thermal ALD of Mo on Mo(110) from MoOF4, then NH3, then H2, doses: 10 Pa for 2 s then 100 Pa for 10 s then 100 Pa for 10 s, with 5 s purges by a mean-field microkinetic model on r2SCAN+rVV10//rev-vdW-DF2 (worse than guessing on published processes) (remark: this model missed its lab check; saturation is unsure, as dense layers rebuild the surface; self-limited growth, with solid MoN favoured) => net Mo deposition per ALD cycle at 400 °C 0.38 atoms/nm²